formula; case; theory; remark; result
amorphous In-Zn mixed oxide with a molar In-to-Zn ratio of 1:1; "O atom (bonded to 1 In and 3 Zn; 2.96 Å from the defect) at an O vacancy holding one H (charge -1; as H on metal; the missing O was bonded to 1 In and 2 Zn; nearest metals Zn at 1.7 Å, Zn at 1.9 Å, In at 2.1 Å, Zn at 3.3 Å and Zn at 3.5 Å)"; r2SCAN; "such values missed their lab check; a learned potential made the glass; it may ionize in a larger cell; metals trap two of the electrons, and in HSE06 such forms are almost never as stable as charge +1"; "NQCC C_Q for ¹⁷O -2.23 MHz; asymmetry parameter η of the electric field gradient tensor 0.61"
Ga2O3 in the amorphous phase; "O atom (bonded to 3 Ga; 2.45 Å from the defect) at an O vacancy (charge +2; the missing O was bonded to 3 Ga; nearest metals Ga at 1.8 Å, Ga at 2.1 Å, Ga at 2.4 Å, Ga at 2.8 Å and Ga at 3.3 Å)"; r2SCAN; "such values missed their lab check; a learned potential made the glass; the structure isn't a minimum in HSE06; includes a lasting rearrangement of the glass"; "NQCC C_Q for ¹⁷O 6.38 MHz; asymmetry parameter η of the electric field gradient tensor 0.76"
amorphous Ga-Zn mixed oxide with a molar Ga-to-Zn ratio of 1:5; "O atom (bonded to 2 Ga and 2 Zn; to 2 Ga and 1 Zn without the defect; 3.63 Å from the defect) at an O vacancy (charge 0; the missing O was bonded to 1 Ga and 3 Zn; nearest metals Ga at 1.6 Å, Zn at 1.7 Å, Zn at 2.6 Å, Zn at 2.8 Å and Ga at 3.2 Å)"; r2SCAN; "such values missed their lab check; a learned potential made the glass"; "NQCC C_Q for ¹⁷O -3.75 MHz; asymmetry parameter η of the electric field gradient tensor 0.73"
amorphous In-Zn mixed oxide with a molar In-to-Zn ratio of 2:1; O atom (bonded to 3 In at 2.07 to 2.15 Å), defect-free, melt-quenched sample 3; LAK on r2SCAN geometries; "such values missed their lab check; a learned potential made the glass"; NQCC C_Q for ¹⁷O 4.12 MHz